Computed values

When the (1 1 1) antiphase boundary with Rh excess and displacement vector 1/2[1 -1 1] in CsCl-structured RhAl is calculated with DFT-PBEsol (remark: not checked against measurements), the E_APB with the Al chemical potential fixed at its elemental value is 3.047 J/m².